formula  space group  case  functional  remark  result
Zr(NMe2)4 adsorbed on hydroxylated anatase TiO2(001), with 4.7 terminal OH per nm²  -  molecularly adsorbed at 0.78 per nm²  RPBE-D3//r2SCAN+rVV10  not checked against measurements; the real surface's reconstruction is left out; at best metastable, as a reacted form is lower in r2SCAN+rVV10  adsorption energy (negative if bound) -1.66 eV
(11-20)-plane 180° domain wall of wz-ZnS  -  armchair IDB, -4% biaxial strain in the c-plane  r2SCAN+rVV10  -  mean bond length of Zn (inside a domain) 2.287 Å; mean bond length of Zn (at the wall) 2.279 Å; mean bond length of Zn (at the moving wall's transition state) 2.270 Å
the gas-phase dissociative electron attachment e⁻ + P(OEt) → P + OEt⁻  -  -  B2GP-PLYP-D3(BJ)//ωB97X-D3(BJ)  not checked against measurements  thermochemical threshold energy at 0 K 1.67 eV
the gas-phase dissociation YCl2(NEtMe) → YCl2 + NEtMe  -  -  r2SCAN-D4//ωB97X-D3(BJ)  not checked against measurements  bond dissociation energy at 0 K 3.60 eV
Y + Tl system (two neutral atoms in free space)  -  classical trajectories on the repulsive branch of the lowest potential curve found, at the stated c.m. energy  scalar-relativistic MP2  not checked against measurements; less sure, as one determinant describes the pair poorly  momentum-transfer cross section (at 100 eV) 5.63 Å²; momentum-transfer cross section (at 300 eV) 3.56 Å²; momentum-transfer cross section (at 1000 eV) 2.04 Å²; momentum-transfer cross section (at 3000 eV) 1.12 Å²
clean RuAl(110) surface after uptake of 23.9 H atoms/nm²  -  removal of one surface atom as AlH3(g), 1.00 nm² slab cell  RPBE//r2SCAN+rVV10  not checked against measurements; an upper bound; its electronic state is in doubt; r2SCAN+rVV10's magnetism here may be an artefact  removal energy (at the easiest site found, with any ligands taken from the surface) 4.59 eV
TaH4 + H⁺ + 2e⁻ channel in the electron ionization of gas-phase TaH5  -  -  B2GP-PLYP-D3(BJ)//ωB97X-D3(BJ)  not checked against measurements  thermochemical threshold energy at 0 K 16.19 eV
bare Si(111), with adatoms and rest atoms (2×2)  -  Hf atom (in Cl3Hf; bonded to 3 Cl, and to 2 Si of the surface) of reacted HfCl4 (split into Cl3Hf (on Si) and Cl (on Si)), surface concentration Γ = 0.65 nm⁻²  HSE06 ΔSCF on r2SCAN+rVV10 geometries  its lab check passed, but had no case like this; the real surface's full reconstruction is left out; its calibration, in a metal, may not carry over; other products may be lower; less sure, as electrons probably drifted into a level that the hole pulls down; less sure for a transition metal in a compound  core-level Hf 4f7/2 binding energy (from the vacuum level of the adsorbate-free surface, calibrated to one measured line) 20.87 eV
PdAsS  P213  r2SCAN structure  GGA-PBEsol  -  mean Fermi velocity 3.73 ×10⁵ m/s
amorphous In-Ga-Zn oxide (In:Ga:Zn = 10:1:1)  -  O atom (neighbours Ga at 1.92 Å (which has 5 O), In at 2.12 Å (5 O), In at 2.22 Å (5 O), In at 2.43 Å (6 O)), defect-free, quenched sample 2  r2SCAN ΔSCF  not checked against measurements; a learned potential made the glass  core-level O 1s binding-energy shift (relative to its element's mean in the defect-free film) 0.26 eV
layer of N adatoms on Si-terminated PtSi (011) (axes b < a < c)  -  slab cell with a surface area of 1.58 nm²  r2SCAN+rVV10//rev-vdW-DF2  not checked against measurements; the surface itself rearranges; may be far too high, as forms that rebuild the surface were set aside  mean formation energy per adsorbate (0.6 per nm², against N2(g)) 0.57 eV
orthorhombic rhodium silicide (RhSi)  No. 62  (100) facet, outer planes as cut: Si/Rh2/Si/Si at depths of 0.0/1.0/2.1/2.8 Å, axes: 5.6 × 3.1 × 6.4 Å  rev-vdW-DF2  not checked against measurements  surface energy 2.6 J/m2